Task: estimate the DFT-PBEsol result for Au₃Cu [Pmm2].
Answer: total EPC strength λ 0.245 and conduction-electron mean free path at 300 K 21.91 nm